TASK predicts that BiAs5S2Te7 [Cm] (remark: doubtful) has a computed direct band gap of 0.588 eV.